Computed values

Compound  Symmetry  Case  Method  Remark  Result  expt.
TiO₂  P3₁21, #152  -  HSE06 hybrid DFT  -  calculated direct band gap 4.956 eV  TiO2 (anatase, I41/amd): smallest direct gap 3.5 eV
CsRbSnBr₄Cl₂  I-4m2, #119  -  SevenNet-0 (machine-learned potential)  -  largest normal-mode wavenumber at the simulation cell's Brillouin-zone center 266.2 cm^-1; mixing energy relative to CsRbSnBr₆ and CsRbSnCl₆ in the F-43m structure 1.616 meV atom⁻¹  -
NiO  R-3m  Fe substituting for Ni, 1 in 14  DFT (PBEsol)  doubtful  substitution energy E_sub -0.29 eV  -
CaMgGe₂Si₂  R3m, #160  -  DFT (PBEsol)  -  cell parameter a 3.840 Å; cell length c 29.55 Å  -